Simulation summary

We ran r2SCAN on Ag₂GeSeS₂ [Cmc2₁] and found that its gravimetric heat capacity at constant volume (298 K) is 0.323 J g⁻¹ K⁻¹.
We ran HSE06 on the O 1s core level of corundum-type In2O3 [R-3c] and found that its core-level binding energy referenced to the VBM is 526.27 eV.
When B-Ta₂O₅ is calculated with r2SCAN, the upper limit of the phonon spectrum is 986 1/cm, the highest zone-center longitudinal optical phonon frequency is 986 1/cm, the average phonon frequency is 382 1/cm, the Debye temperature from the first moment of the phonon density of states is 733 K, the largest phonon band gap is 0 1/cm and the zero-point vibrational energy is 71.1 meV/atom.
When melilite-type Ca₂CoSi₂O₇ is calculated with r2SCAN+U, the dω_max/dP is 7.1 cm-1/GPa, the Grüneisen parameter of the highest-frequency mode is 0.67, the lowest Grüneisen parameter among modes from 50 cm-1 upward is 0.08 and the B is 97 GPa.
We ran r2SCAN+U on BiNiSbO₆ [P4₂nm] (300 K) and found that its phonon frequency below which 50% of the heat is carried for a grain size of 100 nm is 90 1/cm and its phonon frequency below which 90% of the heat is carried for a grain size of 100 nm is 219 1/cm.
We ran r2SCAN+U on KBaFeO₃ [Cmce] (300 K) and found that its phonon thermal conductivity is 1.1 W m⁻¹ K⁻¹, its κL (isotopically pure) is 1.1 W m⁻¹ K⁻¹, its κL at 100 nm grain size is 1.0 W m⁻¹ K⁻¹, its lattice thermal diffusivity αL is 0.57 mm²/s, its constant-volume volumetric heat capacity ρc_v is 1.98 MJ/(m³ K) and its anharmonic phonon linewidth as a percentage of phonon frequency (weighted by heat capacity) is 6.9.
When FePSe [P2₁/c] is calculated with r2SCAN, the max. polar LO freq. is 440 1/cm.
We ran r2SCAN on Mg₂CdO₃ [P-3m1] and found that its Fröhlich α (electrons) is 1.48, its polaron binding energy for electrons is 111 meV, its electron polaron mass is 0.43 mₑ and its effective longitudinal optical phonon frequency is 73 meV.
We ran HSE06 + spin-orbit coupling on n-type carriers in HgSbAs [R3m] and found that its peak relaxation-time-normalized power factor at 300 K is 9.1 ×10¹⁰ W/(m K² s), its peak relaxation-time-normalized power factor at 600 K is 30 ×10¹⁰ W/(m K² s) and its peak relaxation-time-normalized power factor at 900 K is 54 ×10¹⁰ W/(m K² s).
When holes in Ba5TeS4 [C2/m] is calculated with HSE06 + spin-orbit coupling, the Seebeck coefficient S at T = 600 K and doping concentration 1e+18 cm⁻³ is 621 μV/K, the Seebeck coefficient S at T = 600 K and doping concentration 1e+19 cm⁻³ is 424 μV/K, the Seebeck coefficient S at T = 600 K and doping concentration 1e+20 cm⁻³ is 232 μV/K and the Seebeck coefficient S at T = 600 K and doping concentration 1e+21 cm⁻³ is 58 μV/K.
We ran r2SCAN on RbH₂I₃O₉ [P1] and found that its Ps is 8.1 μC cm⁻², its barrier height for polarisation switching, upper bound is 7.5 meV/atom, its potential-well depth of the polar phase (upper limit) is 7.5 meV/atom, its upper limit of the intrinsic coercive field is 15.1 MV/cm and its E_nonpolar − E_polar is 7.5 meV/atom.
We ran r2SCAN on AlH3 [R-3c] and found that its max. polar LO freq. is 1972 1/cm.
When MgP₂ [P4₃2₁2] is calculated with r2SCAN, the longitudinal e_max is 0.00 C m⁻², the max. longitudinal piezo coefficient d is 0.0 pC/N, the maximum shear piezoelectric coefficient d is 0.5 pC/N, the hydrostatic piezoelectric strain coefficient (magnitude) is 0.0 pC/N, the longitudinal g_max is 0.0 mV m/N and the max. thickness-mode k² is 0.0 %.
When DyAl3(BO3)4 [R32] is calculated with r2SCAN (remark: signs depend on the cell's orientation), the e11 is 0.95 C m⁻² and the e14 is -0.34 C m⁻².
We ran r2SCAN+rVV10 on C₂H₃KN₈O₂ [P-1] and found that its gravimetric heat capacity at constant volume (298 K) is 0.883 J g⁻¹ K⁻¹.
We ran r2SCAN on CuInSeS [I212121] and found that its average phonon frequency is 162 1/cm, its Debye temperature from the first moment of the phonon density of states is 310 K, its largest phonon band gap is 37 1/cm, its zero-point vibrational energy is 30.1 meV/atom and its gravimetric heat capacity at constant volume (298 K) is 0.324 J g⁻¹ K⁻¹.